We ran LDA on a (111)-oriented pyrite-type PtSb2 surface (film thickness 11.2 Å) (remark: doubtful: the cells may differ in a second way, such as a distortion that only some of them made, so their differences needn't come from the stated change) and found that its electronic DOS in a window of about ±0.4 eV centered on the Fermi energy is 0.405 states/eV per atom.
We ran PBEsol on a (11-20)-oriented rhombohedral hafnium zirconium selenide HfZrSe4 surface in R-3m, #166 (film thickness 4.9 Å) and found that its vacuum work function is 4.88 eV.
When a (11-20)-oriented trigonal gallium aluminum antimonide Ga2AlSb3 surface in P3m1, #156 (film thickness 8.8 Å) is calculated with HSE06@PBE, the calculated minimum direct band gap is 1.622 eV.
When RbCdF3 in Pm-3m is calculated with PBE, the low-frequency dielectric constant is 15.5.